Computed values

## gaseous Si(vinyl)Cl, name: chloro(vinyl)silicon
binary-encounter-Bethe (BEB) theory on Hartree-Fock orbitals with an ωB97M-V threshold results
remark: not checked against measurements
total electron-impact ionization cross section at 70 eV: 11.3 Å²
total electron-impact ionization cross section at 100 eV: 10.7 Å²
total electron-impact ionization cross section at 200 eV: 8.18 Å²
total electron-impact ionization cross section at 500 eV: 4.65 Å²
total electron-impact ionization cross section at 1000 eV: 2.78 Å²

## gaseous SiMe3(NHtBu), name: (tert-butylamino)trimethylsilane
binary-encounter-Bethe (BEB) theory on Hartree-Fock orbitals with an ωB97M-V threshold results
remark: not checked against measurements
total electron-impact ionization cross section at 70 eV: 24.6 Å²
total electron-impact ionization cross section at 100 eV: 23.9 Å²
total electron-impact ionization cross section at 200 eV: 18.9 Å²
total electron-impact ionization cross section at 500 eV: 11.0 Å²
total electron-impact ionization cross section at 1000 eV: 6.63 Å²

## gaseous Ti(SMe)4, name: tetrakis(methanethiolato)titanium
binary-encounter-Bethe (BEB) theory on Hartree-Fock orbitals with an ωB97M-V threshold results
remark: not checked against measurements; Hartree-Fock's electronic state may differ from DFT's
total electron-impact ionization cross section at 70 eV: 29.2 Å²
total electron-impact ionization cross section at 100 eV: 27.8 Å²
total electron-impact ionization cross section at 200 eV: 21.4 Å²
total electron-impact ionization cross section at 500 eV: 12.3 Å²
total electron-impact ionization cross section at 1000 eV: 7.37 Å²

## gaseous In(OiPr)3, name: triisopropoxoindium
binary-encounter-Bethe (BEB) theory on Hartree-Fock orbitals with an ωB97M-V threshold results
remark: not checked against measurements
total electron-impact ionization cross section at 70 eV: 32.1 Å²
total electron-impact ionization cross section at 100 eV: 31.9 Å²
total electron-impact ionization cross section at 200 eV: 26.2 Å²
total electron-impact ionization cross section at 500 eV: 15.8 Å²
total electron-impact ionization cross section at 1000 eV: 9.69 Å²

## gaseous SiF3(OPh), name: trifluoro(phenoxy)silane
binary-encounter-Bethe (BEB) theory on Hartree-Fock orbitals with an ωB97M-V threshold results
remark: not checked against measurements
total electron-impact ionization cross section at 70 eV: 16.8 Å²
total electron-impact ionization cross section at 100 eV: 17.1 Å²
total electron-impact ionization cross section at 200 eV: 14.5 Å²
total electron-impact ionization cross section at 500 eV: 9.01 Å²
total electron-impact ionization cross section at 1000 eV: 5.60 Å²

## gaseous SnCl3(StBu), name: (tert-butanethiolato)trichlorotin
binary-encounter-Bethe (BEB) theory on Hartree-Fock orbitals with an ωB97M-V threshold results
remark: not checked against measurements
total electron-impact ionization cross section at 70 eV: 25.3 Å²
total electron-impact ionization cross section at 100 eV: 24.4 Å²
total electron-impact ionization cross section at 200 eV: 19.0 Å²
total electron-impact ionization cross section at 500 eV: 10.9 Å²
total electron-impact ionization cross section at 1000 eV: 6.55 Å²

## gaseous GaMe2(CH2SiMe3), name: dimethyl(trimethylsilylmethyl)gallium
binary-encounter-Bethe (BEB) theory on Hartree-Fock orbitals with an ωB97M-V threshold results
remark: not checked against measurements
total electron-impact ionization cross section at 70 eV: 23.5 Å²
total electron-impact ionization cross section at 100 eV: 22.7 Å²
total electron-impact ionization cross section at 200 eV: 17.9 Å²
total electron-impact ionization cross section at 500 eV: 10.6 Å²
total electron-impact ionization cross section at 1000 eV: 6.45 Å²

## gaseous MoCl2(NH2), name: amidodichloromolybdenum
binary-encounter-Bethe (BEB) theory on Hartree-Fock orbitals with an ωB97M-V threshold results
remark: not checked against measurements; Hartree-Fock's electronic state may differ from DFT's
total electron-impact ionization cross section at 70 eV: 13.1 Å²
total electron-impact ionization cross section at 100 eV: 12.7 Å²
total electron-impact ionization cross section at 200 eV: 10.1 Å²
total electron-impact ionization cross section at 500 eV: 5.93 Å²
total electron-impact ionization cross section at 1000 eV: 3.59 Å²